First-principles data

1. RbNiFeAs2 (100) surface (space group I-4m2), 7.6 Å film: DFT-PBE (remark: doubtful) density of states within about 0.2 eV of the Fermi level 0.586 states/eV per atom
2. Ti6BSi2 (space group P-62m), neutral V_Ti (11-fold site), 27-atom cell: DFT (LDA) density of states within about 0.4 eV of the Fermi level 0.910 states/eV per atom
3. Bi2O2Se (space group I4/mmm), neutral V_Se, 25-atom cell: PW91 calculated gap between filled and empty levels 0.000 eV
4. ordered Si0.5Ge0.3Sn0.2 (space group Imm2): hybrid DFT (HSE06) calculated band gap 0.53 eV
5. InBr3 (space group C2/m), two-dimensional crystal, 2 layers: r2SCAN+D3(BJ) electron affinity 4.23 eV
6. vacancy-ordered double perovskite K2PtBr6 (space group Fm-3m), (111) surface, 6.1 Å film: r2SCAN+rVV10 ionization potential 6.62 eV
7. W2Mo (space group I4/mmm), (001) surface, 18.9 Å film: DFT-PBEsol surface energy 4.35 J/m²
8. In3Al3As2Sb4 (space group P3m1), neutral As_Sb (site 2 of 4), 48-atom cell, from the pure elements: DFT-PBEsol formation energy -0.32 eV
9. rhombohedral BiFeO3: DFT-PBEsol (remark: not the ground state) density of states within about 0.4 eV of the Fermi level 0.530 states/eV per atom, spin polarisation near the Fermi level -48.63 %, largest spin moment on one atom 3.430 μB [experiment: ordered moment 3.75 μB (R3c, for Fe)]
10. FeOCl-type TiNI: DFT (LDA) formation energy -1.63 eV per atom
11. ζ′-Au5Sn, neutral Au_Sn, 24-atom cell, Au-rich: PET-OMat-S (machine-learned potential) formation energy 0.02 eV
12. NiPt (space group R-3m), (10-10) surface, 4.7 Å film: DFT-PBE work function 5.22 eV
13. SnGeSSe3, Al_Ge in a sheet, 25% Al: DFT (r2SCAN) (remark: doubtful) net spin moment of the cell 0.327 μB, largest spin moment on one atom 0.031 μB
14. TiRhCoAl (110) surface (space group P4mm), 4.2 Å film: DFT-PBEsol mean distance to the nearest neighbour 2.417 Å, distance between the film's outermost nuclei 2.351 Å, shortest distance between two atoms 2.342 Å
15. NaBiS2 (space group R-3m), (11-20) surface, 4.0 Å film: CHGNet 0.3.0 (machine-learned potential) surface energy 0.14 J/m²
16. LaScO3 (10-10) surface (space group P6_3/mmc), 12.9 Å film: DFT-PBEsol mean distance to the nearest neighbour 2.104 Å, distance between the film's outermost nuclei 11.82 Å, shortest distance between two atoms 1.963 Å
17. costibite (CoSbS), (100) surface, 9.0 Å film: DFT (LDA) work function 5.05 eV
18. Pb3Se2Te (space group Immm), (100) surface, 4.5 Å film: DFT-PBE electron affinity 3.46 eV
19. Be3CdS3Se (11-20) surface (space group R3m), 3.6 Å film: HSE03 electron affinity 2.90 eV
20. rock-salt YBi (001) surface, 9.5 Å film: DFT-PBE mean distance to the nearest neighbour 3.105 Å, distance between the film's outermost nuclei 6.579 Å, shortest distance between two atoms 3.041 Å
21. TaWS2Se2 (space group P3m1), I_Se (next to 3 W), 1 in 8: DFT (r2SCAN) (remark: doubtful: it includes the strain energy of another functional's geometry) substitution energy 1.58 eV
22. Ca4Bi2S (space group Fmmm): DFT-PBEsol density 4.672 g/cm³, mean distance to the nearest neighbour 2.814 Å, mean distance from S to its 4 nearest neighbours 2.567 Å
23. Cd2PCl (space group P3m1), (11-20) surface, 6.4 Å film: DFT (r2SCAN) mean distance to the nearest neighbour 2.496 Å, distance between the film's outermost nuclei 4.894 Å, shortest distance between two atoms 2.422 Å
24. PtPdSi2 (space group Pmn2_1), Ni_Pd, 1 in 8: SCAN density of states within about 0.4 eV of the Fermi level 0.271 states/eV per atom